DFT results

DFT-PBEsol predicts that Fe2S3 (R-3c) (remark: doubtful) has an average DOS within approximately ±0.2 eV of the Fermi level of 0.368 states/eV per atom. DFT (r2SCAN) predicts that ordered Zr0.5Ti0.5Si (P21/m) has an average DOS within approximately ±0.2 eV of the Fermi level of 0.264 states/eV per atom. DFT-PBE gives AuAgSn8 (C222) an average DOS within approximately ±0.2 eV of the Fermi level of 0.451 states/eV per atom. revPBE+D3(BJ) gives Cs2InBiCl6 (P4/mmm) (on the lattice of Cs2AuBiCl6) (remark: doubtful) an average DOS within approximately ±0.2 eV of the Fermi level of 0.158 states/eV per atom. AM05 gives Ni3CoGe2Si2 (Pm) (+1% biaxial strain in the (001) plane) an average DOS within approximately ±0.2 eV of the Fermi level of 0.296 states/eV per atom, an energy relative to the unstrained structure of 2.298 meV per atom and an avg. in-plane stress (+ = tension) of 2.886 GPa. DFT-PBEsol gives InAg (Pm-3m) an average DOS within approximately ±0.2 eV of the Fermi level of 0.385 states/eV per atom, a C11 of 62.81 GPa, a C12 of 75.26 GPa and a C44 of 1.42 GPa. DFT (r2SCAN) gives Si3GeSn2 (Imm2) (+1% biaxial strain in the (001) plane) (remark: doubtful) an average DOS within approximately ±0.2 eV of the Fermi level of 0.035 states/eV per atom. DFT-PBEsol predicts that V2Ti3N5 (Immm) (-1.5% uniaxial strain along [100]) has an average DOS within approximately ±0.2 eV of the Fermi level of 0.603 states/eV per atom, an energy relative to the unstrained structure of 2.775 meV per atom and a σ_uniaxial (tensile > 0) of -6.488 GPa. DFT-PBE predicts that NbHf3N4 (Pm-3m) has an average DOS within approximately ±0.2 eV of the Fermi level of 0.402 states/eV per atom, a Voigt–Reuss–Hill shear modulus of 150.2 GPa, a Hill-averaged Young's modulus of 382.0 GPa, a C11 of 616.6 GPa, a C12 of 109.9 GPa and a C44 of 104.3 GPa. DFT (LDA) gives FeNi (R-3m) an average DOS within approximately ±0.2 eV of the Fermi level of 0.931 states/eV per atom, an average v_F of 3.476 10⁵ m/s, a spin polarization near E_F of -43.06 % and a maximum site-projected spin moment of 2.401 Bohr magnetons. Experimentally, Fe0.5Ni0.5 (alloy, Fm-3m) has an ordered moment of 2.54 μB (single crystal, for Fe, 300 K, disordered, neutron scattering). rev-vdW-DF2 gives ordered CaSiS1.5Te1.5 (C2/m) (remark: doubtful) an average DOS within approximately ±0.2 eV of the Fermi level of 0.333 states/eV per atom. DFT-PBEsol predicts that Heusler ZnNi2Ge has an average DOS within approximately ±0.2 eV of the Fermi level of 0.480 states/eV per atom, an average v_F of 6.334 10⁵ m/s, a Voigt–Reuss–Hill shear modulus of 40.10 GPa, a Hill-averaged Young's modulus of 111.8 GPa, a C11 of 192.4 GPa and a C12 of 167.9 GPa. DFT-PBE predicts that diniobium carbide (P-3m1) (+0.75% uniaxial strain along [11-20]) has an average DOS within approximately ±0.2 eV of the Fermi level of 0.444 states/eV per atom, an energy relative to the unstrained structure of 0.042 meV per atom and a σ_uniaxial (tensile > 0) of 0.934 GPa. DFT (r2SCAN) gives hcp zirconium (-3.6% biaxial strain in the (0001) plane, other dimensions held) an average DOS within approximately ±0.2 eV of the Fermi level of 0.856 states/eV per atom, an average v_F of 3.779 10⁵ m/s, an energy relative to the unstrained structure of 44.70 meV per atom and an avg. in-plane stress (+ = tension) of -8.698 GPa. DFT (LDA) predicts that titanium nitride (P63/mmc) (on the lattice of ZrN) has an average DOS within approximately ±0.2 eV of the Fermi level of 0.485 states/eV per atom. DFT-PBEsol gives AlHf (P4/mmm) an average DOS within approximately ±0.2 eV of the Fermi level of 0.725 states/eV per atom, an average v_F of 5.212 10⁵ m/s, a Voigt–Reuss–Hill shear modulus of 65.14 GPa, a Hill-averaged Young's modulus of 164.4 GPa, a C11 of 191.2 GPa and a C12 of 77.83 GPa.